formula, system, theory, remark, result
"aminated monoclinic HfO2(001), with 3.8 bridging NH2 and 3.8 bridging OH per nm²", "reaction O-H* + HfCl4 → O-HfCl3* + HCl at a full inhibitor layer of aniline (bound by aniline + NH2* → C6H6N* + NH3; 3.8 per nm²), less one molecule per cell,, 1.06 nm² cell", ωB97M-V//r2SCAN+rVV10, "not checked against measurements; from a constrained structure, not a true saddle; the products lie above the transition state; the slab has a lower form", "transition-state energy relative to the separated reactants -1.16 eV; change in transition-state energy on inhibition, inhibited minus uninhibited, most favourable site on each surface 0.22 eV"
clean TiN(100), "reaction MoO2Cl2 → MoO2Cl2* (between the inhibitors) at a full inhibitor layer of isopropanol (bound by iPrOH → C3H7O* + ½ H2; 5.0 per nm²), less one molecule per cell,, 1.78 nm² periodic slab, gas held at 10 Pa", transition-state theory on rev-vdW-DF2//r2SCAN+rVV10, "not checked against measurements; a lower path may exist; from a constrained structure, not a true saddle; the top may be a constrained point on the way into the layer; with estimated vibrations", "log₁₀ of the net reaction rate per surface site (s⁻¹) at 250 °C, side reactions ignored 4.2; log₁₀ of the net reaction rate per surface site (s⁻¹) at 400 °C, side reactions ignored 3.8; log₁₀ of the net reaction rate per surface site (s⁻¹) at 550 °C, side reactions ignored 3.2"